The band of the C-O stretch of CO bonded to three Ir (one mode per cell) at the reacting site after the step CoCp(CO)2 → Co(C5H5)(CO)* + CO* on clean Ir(111) surface (cell covering 1.0 square nanometres) was studied in r2SCAN+rVV10 (remark: such values missed their lab check in r2SCAN+rVV10; the product may have lower forms), where its harmonic wavenumber equals 1726 cm-1 and its harmonic wavenumber with D in place of H equals 1726 cm-1. A Zn atom (bonded to 4 O at 1.89 to 2.16 Å) in a-InZnO (In:Zn = 2:1) (defect-free, melt-quenched sample 6) was studied in HSE06 on r2SCAN geometries (remark: such values missed their lab check; a learned potential made the glass), where its quadrupole coupling C_Q of ⁶⁷Zn equals 24.2 MHz. Within HSE06, the silicon-sulfur pair (Si_{Hf}–S_{O}) in baddeleyite-type HfO₂ (charge +1, spin 1/2, on the O site with 4 Hf at a mean 2.20 Å, about C1 symmetry, nucleus: O with 1 Si at 1.76 Å and 2 Hf at 2.12 to 2.19 Å, 2.62 Å from the atom with the most spin) (remark: this charge is never the stable one) is found to have a principal ¹⁷O hyperfine value (smallest in size) of -1.62 MHz, a principal ¹⁷O hyperfine value (middle in size) of -1.92 MHz, a principal ¹⁷O hyperfine value (largest in size) of -9.16 MHz and a core-polarization part of the isotropic ¹⁷O hyperfine coupling of 1.70 MHz. Within LDA, Al,H-codoped polar orthorhombic HfO₂ (Pca2₁) with Al on 6.25% of cation sites and H on 3.12% of anion sites (zero stress, single Hf₃₀Al₂O₆₂H₂ SQS, homogeneous polarization switching via Pbcm, O ions crossing the cation planes) (remark: not checked against measurements) is found to have a switching barrier of 157.6 meV per formula unit, an energy of the reversed state relative to the start, with the dopants left in place of 38.7 meV per formula unit and a spontaneous polarization (half the charge switched along c) of 72.2 μC/cm². Within HISS, arsenic replacing nitrogen in w-AlN (N↑ − N↓ equivalent to 1 μB at q = +1 and 0 μB at q = 0) (remark: such values missed their lab check) is found to have an emission width at 0 K (electron capture at charge +1) of 0.57 eV and an emission width at 0 K (hole capture at charge 0) of 0.51 eV. P on O's site in HfZrO4 (Cmmm) (on the 4g site with 1 Hf + 2 Zr neighbours at a mean 2.10 Å) was studied in HSE06 (remark: not checked against measurements), where its highest stable charge equals 7 e. Within RPBE on rescaled r2SCAN geometries, a freestanding 2.34-nm-thick (001)-oriented thin film of TaAs (tantalum arsenide) (I4₁md, #109) (16 atomic planes, top and bottom surfaces differ, upper one terminated by Ta) (remark: not checked against measurements; the relaxation wasn't fully converged) is found to have an excess energy over the bulk crystal (0 K) of 0.180 eV/atom and an excess energy per nominal surface area (0 K) of 1.91 J/m². Within r2SCAN on HSE06 geometries, a copper interstitial in diamond cubic Si (Fd3̄m, #227) (charge 0, spin 1/2, about Td symmetry, nucleus: Si with 4 Si at 2.36 Å, 7.09 Å from the atom with the most spin, mean of 12 alike) (remark: probably depends on the cell's size) is found to have a net spin on the atom (in its Voronoi cell) of 0.004 electrons. Within TASK on r2SCAN+rVV10 geometries, a w-AlN(0001) capacitor (Pt(111) electrodes, shorted, V = 0) (8 cation planes thick, fcc Pt strained to fit the film, single domain, with 1/3 O added for each outermost cation at its top interface, at the bottom electrode) (remark: the same calculation in r2SCAN+rVV10 missed its lab check; an electrode reconstructed; an interface reacted; includes any change in the interface's bonding) is found to have a change in the electron barrier on polarization switching (pointing away from the electrode minus toward it) of -0.03 eV. Within r²SCAN, a Zn atom (bonded to 4 O at 1.94 to 2.03 Å) in a-InZnO (In:Zn = 1:2) (defect-free, melt-quenched sample 6) (remark: such values missed their lab check; a learned potential made the glass) is found to have a quadrupole coupling C_Q of ⁶⁷Zn of 15.9 MHz and a field-gradient asymmetry η of 0.84. The etch step *MgCl + HCl(g) → *MgCl-Cl + H (on 1 O) (HCl splitting its H-Cl bond; once the site has reacted with 1 HCl) on bare (100) surface of MgO (computational cell spanning 1.41 nm² in the surface plane) was studied in r2SCAN+rVV10 (remark: other bonds change too), where its zero-point correction to the reaction energy (from the separated reactants to the product) equals 0.12 eV. The silicon-fluorine pair (Si_{Hf}–F_{O}) in zircon-type HfSiO₄ (charge +2, spin 1/2, about C1 symmetry, nucleus: Hf with 8 O at 2.05 to 2.56 Å, 2.15 Å from the atom with the most spin) was studied in r2SCAN on HSE06 geometries, where its net spin on the atom (in its Voronoi cell) equals -0.011 electrons. An In atom (bonded to 6 O; 3.51 Å from the defect) at an O vacancy (charge +2; the missing O was bonded to 4 In; nearest metals In at 2.1 Å, In at 2.3 Å, In at 2.6 Å, In at 2.7 Å and In at 3.3 Å) in In₂O₃ with an amorphous structure was studied in LAK on r2SCAN geometries (remark: such values missed their lab check, which had only other elements; a learned potential made the glass), where its quadrupole coupling C_Q of ¹¹⁵In equals 146 MHz. an adlayer of SiCl on Si/Ti-terminated Ti5Si3(0001) (1.44 nm² cell) was studied in optB88-vdW//rev-vdW-DF2 (remark: not checked against measurements; at best metastable in rev-vdW-DF2; lies above a mixture of thinner and denser layers in rev-vdW-DF2; the program warned about an electronic state), where its mean formation energy per adsorbate (6.3 per nm², against SiH4(g), HCl(g) and H2(g)) equals -1.42 eV. The band of the torsion of OH bonded to Si (one mode per cell) at the reacting site before the step O-HfBr3* + NH3 → O-HfBr2(NH2)* + HBr (earlier: HfBr4 binds at O-H and loses Br as HBr) on Q³ α-cristobalite SiO₂(101) surface (4.9 SiOH nm⁻²) (cell covering 1.6 square nanometres) was studied in HSE06-D3(BJ) (remark: not checked against measurements), where its infrared intensity (per cell, field normal to the surface) equals 0.5 km/mol. the gas-phase dissociative electron attachment e⁻ + BH(tBu)2 → B(tBu)2 + H⁻ was studied in r2SCAN-D4//ωB97X-D3(BJ) (remark: not checked against measurements), where its thermochemical threshold energy at 0 K equals 3.49 eV.